Within DFT-PBEsol, CaYAsS (No. 160) is found to have a formation energy from the elements of -1.8 eV per atom.

Cs2AlH5 (No. 123) was studied in SCAN, where its formation energy from the elements equals -0.3 eV per atom.

Ba3OS2 (No. 164) was studied in MACE-MPA-0 (machine-learned potential), where its formation energy from the elements equals -2.2 eV per atom.

Within optB86b-vdW, Ba2SrCaAg (No. 123) (remark: doubtful: it includes the strain energy of another functional's geometry) is found to have a formation energy from the elements of -0.1 eV per atom.

CsZnI3 (No. 36) was studied in DFT-PBEsol, where its formation energy from the elements equals -1.2 eV per atom.

Within TM, In4GaP2Sb3 (R3m) (remark: doubtful: the cell isn't fully relaxed) is found to have a formation energy from the elements of -0.1 eV per atom.

YSc2AlN4 (No. 160) was studied in TM, where its formation energy from the elements equals -1.7 eV per atom.

NaLiAg2HfS4 (No. 111) was studied in r2SCAN+D3(BJ), where its formation energy from the elements equals -1.1 eV per atom.

Within DFT-r2SCAN, Nb6C3N2 (C2/m) is found to have a formation energy from the elements of -0.9 eV per atom.

ZrV3C4 (Pm-3m) was studied in DFT-r2SCAN, where its formation energy from the elements equals -0.5 eV per atom.

Within vdW-DF-cx, monoclinic Cu2GeS3 (Cc) (remark: doubtful: it includes the strain energy of another functional's geometry) is found to have a formation energy from the elements of -0.4 eV per atom. Experiment gives it a formation enthalpy of -213.7 kJ/mol (298 K, EMF).

Within HSE06+D3(BJ), Sc3H2FBr3I3 (No. 8) is found to have a formation energy from the elements of -1.9 eV per atom.

Within DFT-HSE06, AlB2-type ScZn2 (remark: doubtful: it includes the strain energy of another functional's geometry) is found to have a formation energy from the elements of -0.4 eV per atom.

Li2ZnGeTe4 (No. 121) was studied in r2SCAN+SOC, where its formation energy from the elements equals -0.6 eV per atom.

RuRhPtAl3 (No. 38) was studied in vdW-DF-cx (remark: doubtful: it includes the strain energy of another functional's geometry), where its formation energy from the elements equals -1.0 eV per atom.

Hf2VMoGa2 (P-4m2) was studied in DFT-PBEsol, where its formation energy from the elements equals -0.4 eV per atom.